DFT results

PBEsol gives CsCuF3 [I4/mcm] (remark: without LO-TO splitting) a highest optical phonon frequency at Γ of 531 cm^-1. PBEsol gives BaZnGa [P63/mmc] (remark: without LO-TO splitting) a highest optical phonon frequency at Γ of 184 cm^-1. PBEsol predicts that orthorhombic Hf₃CoGe₂ [Pnma] (remark: without LO-TO splitting) has a highest optical phonon frequency at Γ of 301 cm^-1. PBEsol gives V5Co [Cmmm] (remark: without LO-TO splitting) a highest optical phonon frequency at Γ of 321 cm^-1. PBEsol predicts that Y3IrO [Cmcm] (remark: without LO-TO splitting) has a highest optical phonon frequency at Γ of 344 cm^-1. SevenNet-l3i5 (machine-learned potential) gives monoclinic KGeF₂Cl [P2₁/m] (remark: without LO-TO splitting) a highest optical phonon frequency at Γ of 436 cm^-1. PBEsol gives cubic PtBiS [P2₁3] (remark: without LO-TO splitting) a highest optical phonon frequency at Γ of 264 cm^-1. SevenNet-0 (machine-learned potential) gives cubic MnIrCoAl [F4̄3m] (remark: without LO-TO splitting) a highest optical phonon frequency at Γ of 261 cm^-1. PET-MAD-S 1.6 (machine-learned potential) predicts that monoclinic Ti₂Ta₂Nb₂C₃ [C2/m] (remark: doubtful: it relaxed to a cell whose proportions differ from the given one's by over 8%; without LO-TO splitting) has a highest optical phonon frequency at Γ of 656 cm^-1. SevenNet-l3i5 (machine-learned potential) gives La4CoBi2 [I4/mmm] (remark: without LO-TO splitting) a highest optical phonon frequency at Γ of 140 cm^-1. PBEsol predicts that hexagonal YTlSeTe [P6̄m2] (remark: without LO-TO splitting) has a highest optical phonon frequency at Γ of 207 cm^-1. PBEsol predicts that tetragonal Y₅AuTe₄ [I4/m] (remark: without LO-TO splitting) has a highest optical phonon frequency at Γ of 178 cm^-1. PET-OMat-S (machine-learned potential) gives tetragonal Hf₄FePt [P4/mcc] (remark: without LO-TO splitting) a highest optical phonon frequency at Γ of 278 cm^-1. PET-MAD-S 1.6 (machine-learned potential) predicts that cubic LiTaIrAl [F4̄3m] (remark: without LO-TO splitting) has a highest optical phonon frequency at Γ of 431 cm^-1. PET-MAD-S 1.6 (machine-learned potential) predicts that tetragonal BeZnGe₂As₄ [I4̄2m] (remark: without LO-TO splitting) has a highest optical phonon frequency at Γ of 517 cm^-1. PET-MAD-S 1.6 (machine-learned potential) predicts that monoclinic Ca₃Mg₂Al₇ [C2/m] (remark: without LO-TO splitting) has a highest optical phonon frequency at Γ of 342 cm^-1. r2SCAN gives V5RuFe4 [P4/mmm] (remark: doubtful; without LO-TO splitting) a highest optical phonon frequency at Γ of 297 cm^-1. PBEsol predicts that Ti4TaAl5 [P4/mmm] (remark: without LO-TO splitting) has a highest optical phonon frequency at Γ of 318 cm^-1. PET-OMAD-S (machine-learned potential) gives tetragonal LaHf₂Ir₂ [I4/mmm] (remark: without LO-TO splitting) a highest optical phonon frequency at Γ of 174 cm^-1. PBEsol predicts that Rb2AuCuTe2 [C2/m] (remark: without LO-TO splitting) has a highest optical phonon frequency at Γ of 273 cm^-1. PBEsol gives triclinic HfZr₄N [P1̄] (remark: doubtful: it relaxed to a cell whose proportions differ from the given one's by over 8%; without LO-TO splitting) a highest optical phonon frequency at Γ of 531 cm^-1. PBEsol gives tetragonal TiNi₄Al₅ [P4/mmm] (remark: without LO-TO splitting) a highest optical phonon frequency at Γ of 364 cm^-1. SevenNet-l3i5 (machine-learned potential) gives HfZr3Nb [P-1] (remark: without LO-TO splitting) a highest optical phonon frequency at Γ of 168 cm^-1. EAM (force field) gives hexagonal Pt₃Pd [P6₃/mmc] (remark: without LO-TO splitting) a highest optical phonon frequency at Γ of 188 cm^-1.